According to r2SCAN meta-GGA, PbSi5 (space group C2/m, No. 12) has a density ρ of 4.204 g/cm^3, a mean nearest-neighbour (NN) spacing of 2.396 Å, a unit cell dimension a of 17.62 Å, a cell length b of 3.996 Å, a c of 8.009 Å and a lattice parameter β (conventional cell) of 103.1 deg.
At the r2SCAN meta-GGA level, Ru2CuAl3 (space group Cmmm, No. 65) shows a density ρ of 7.319 g/cm^3, a mean nearest-neighbour (NN) spacing of 2.537 Å, a unit cell dimension a of 4.126 Å, a cell length b of 12.50 Å, a c of 3.050 Å and an avg. NN distance at the Cu site (14 neighbors) of 2.744 Å.
At the r2SCAN meta-GGA level, ZrIrNiSi2 (space group I-4m2, No. 119) shows a density ρ of 9.120 g/cm^3, a mean nearest-neighbour (NN) spacing of 2.442 Å, a unit cell dimension a of 3.788 Å, a c of 10.11 Å and an avg. NN distance at the Ir site (4 neighbors) of 2.340 Å.
At the HSE06 hybrid DFT level, K4Na4SOSe2 (space group I4mm, No. 107) shows a density ρ of 2.430 g/cm^3, a mean nearest-neighbour (NN) spacing of 2.775 Å, a unit cell dimension a of 6.441 Å, a c of 14.97 Å, a mean bond length at the S site for 4-fold coordination of 2.891 Å and a mean bond length at the O site for 4-fold coordination of 2.325 Å.
According to r2SCAN meta-GGA, NbMo2Al9 (space group Fmmm, No. 69) has a density ρ of 4.809 g/cm^3, a mean nearest-neighbour (NN) spacing of 2.664 Å, a unit cell dimension a of 5.370 Å, a cell length b of 8.404 Å, a c of 16.15 Å and a mean bond length at the Nb site for 12-fold coordination of 2.797 Å.
According to r2SCAN meta-GGA, AuLaO2 (space group R-3m, No. 166) has a density ρ of 7.875 g/cm^3, a mean nearest-neighbour (NN) spacing of 2.112 Å, a unit cell dimension a of 3.882 Å, a c of 17.83 Å and an avg. NN distance at the Au site (2 neighbors) of 2.001 Å.
At the r2SCAN meta-GGA level, CaBr4 (space group P-1, No. 2) shows a density ρ of 3.740 g/cm^3, a mean nearest-neighbour (NN) spacing of 2.699 Å, a unit cell dimension a of 5.633 Å, a cell length b of 7.916 Å, a c of 8.169 Å and a nearest-neighbor distance averaged over Br atoms of 2.643 Å.
According to r²SCAN+D3(BJ), Ti3SeS5 (space group P31m) has a density ρ of 3.611 g/cm^3, a mean nearest-neighbour (NN) spacing of 2.423 Å, a unit cell dimension a of 5.932 Å, a c of 5.779 Å, a mean bond length at the Se site for 3-fold coordination of 2.547 Å and a mean bond length at the S site for 3-fold coordination of 2.415 Å.
According to HSE06 hybrid DFT, CaTiSnO5 (space group C2/c, No. 15) has a density ρ of 4.458 g/cm^3, a mean nearest-neighbour (NN) spacing of 1.977 Å, a unit cell dimension a of 6.924 Å, a cell length b of 9.177 Å, a c of 7.374 Å and a lattice parameter β (conventional cell) of 114.3 deg.
According to HSE06 hybrid DFT, MgCdSe2 (space group Cm, No. 8) has a density ρ of 4.427 g/cm^3, a mean nearest-neighbour (NN) spacing of 2.596 Å, a unit cell dimension a of 7.405 Å, a cell length b of 12.82 Å, a c of 7.412 Å and a lattice parameter β (conventional cell) of 109.6 deg.
According to DFT (PBEsol), SbInS3 (space group P21/m, No. 11) has a density ρ of 4.576 g/cm^3, a mean nearest-neighbour (NN) spacing of 2.609 Å, a unit cell dimension a of 6.596 Å, a cell length b of 3.824 Å, a c of 9.576 Å and a lattice parameter β (conventional cell) of 90.91 deg.
According to r2SCAN meta-GGA, La3AsS2 (space group Immm, No. 71) has a density ρ of 5.706 g/cm^3, a mean nearest-neighbour (NN) spacing of 2.992 Å, a unit cell dimension a of 4.249 Å, a cell length b of 5.999 Å, a c of 12.69 Å and an avg. NN distance at the La site (6 neighbors) of 2.998 Å.
According to r2SCAN meta-GGA, Ag4CaP2 (space group R-3m, No. 166) has a density ρ of 6.727 g/cm^3, a mean nearest-neighbour (NN) spacing of 2.669 Å, a unit cell dimension a of 4.437 Å, a c of 23.17 Å and an avg. NN distance at the P site (10 neighbors) of 2.879 Å.
At the r2SCAN meta-GGA level, B6P2AsSb3 (space group P3m1, No. 156) shows a density ρ of 5.171 g/cm^3, a mean nearest-neighbour (NN) spacing of 2.082 Å, a unit cell dimension a of 3.483 Å, a c of 17.33 Å and an avg. NN distance at the B site (4 neighbors) of 2.146 Å.
According to r2SCAN meta-GGA, CaVNiSb2 (space group F222, No. 22) has a density ρ of 5.936 g/cm^3, a mean nearest-neighbour (NN) spacing of 2.750 Å and a mean bond length at the Ca site for 20-fold coordination of 3.690 Å.
According to r2SCAN meta-GGA, ScTaIr2 (space group Cmmm, No. 65) has a density ρ of 15.58 g/cm^3, a mean nearest-neighbour (NN) spacing of 2.786 Å, a unit cell dimension a of 6.107 Å, a cell length b of 7.195 Å, a c of 2.962 Å and an avg. NN distance at the Ta site (14 neighbors) of 2.965 Å.
According to r2SCAN meta-GGA, SrCo2P2 (space group P3221, No. 154) has a density ρ of 5.518 g/cm^3, a mean nearest-neighbour (NN) spacing of 2.333 Å, a unit cell dimension a of 6.447 Å, a c of 6.708 Å and an avg. NN distance at the Co site (4 neighbors) of 2.222 Å.
At the HSE06 hybrid DFT level, Sr3CaAu2Sb2 (space group P-4m2, No. 115) shows a density ρ of 6.559 g/cm^3, a mean nearest-neighbour (NN) spacing of 3.360 Å, a unit cell dimension a of 5.530 Å, a c of 7.786 Å, a mean bond length at the Sr site for 8-fold coordination of 3.393 Å and a mean bond length at the Ca site for 8-fold coordination of 3.348 Å.
At the r2SCAN meta-GGA level, Ti3N2 (space group R3m, No. 160) shows a density ρ of 5.062 g/cm^3, a mean nearest-neighbour (NN) spacing of 2.065 Å, a unit cell dimension a of 2.990 Å, a c of 21.82 Å and a mean first-shell distance ⟨R⟩ for the Ti site of 2.105 Å.
According to r2SCAN meta-GGA, HgSn4SeTe4 (space group I4mm) has a density ρ of 6.792 g/cm^3, a mean nearest-neighbour (NN) spacing of 2.993 Å, a unit cell dimension a of 4.379 Å, a c of 32.25 Å and an avg. NN distance at the Hg site (6 neighbors) of 3.173 Å.
According to r2SCAN meta-GGA, LiInTe2 (space group P-3m1) has a density ρ of 5.717 g/cm^3, a mean nearest-neighbour (NN) spacing of 3.004 Å, a unit cell dimension a of 4.249 Å, a c of 7.003 Å and an avg. NN distance at the In site (6 neighbors) of 2.994 Å. As measured, LiInTe2 (tetragonal, I-42d) has a density of 4.87 g/cm³.
According to HSE06 hybrid DFT, Na2TeF6 (space group P-31m, No. 162) has a density ρ of 3.594 g/cm^3, a mean nearest-neighbour (NN) spacing of 2.133 Å, a unit cell dimension a of 5.596 Å, a c of 4.899 Å and an avg. NN distance at the Na site (6 neighbors) of 2.321 Å.
According to r2SCAN meta-GGA, SiSnGe2O8 (space group Imm2, No. 44) has a density ρ of 6.052 g/cm^3, a mean nearest-neighbour (NN) spacing of 1.843 Å, a unit cell dimension a of 6.233 Å, a cell length b of 6.353 Å, a c of 5.821 Å and an avg. NN distance at the Si site (6 neighbors) of 1.818 Å.
According to DFT (PBEsol), Sn2Pb2CGe3 (space group Pmm2) has a density ρ of 6.923 g/cm^3, a mean nearest-neighbour (NN) spacing of 2.531 Å, a unit cell dimension a of 4.140 Å, a cell length b of 4.231 Å, a c of 12.08 Å and a mean first-shell distance ⟨R⟩ for the Pb site of 2.599 Å.